Computed values

## Na5Cr2F13 (space group C2/m)
r2SCAN meta-GGA results
largest spin moment on one atom: 2.040 μB

## Sc2Co3Si (space group P6_3/mmc)
DFT (PBE) results
largest spin moment on one atom: 0.000 μB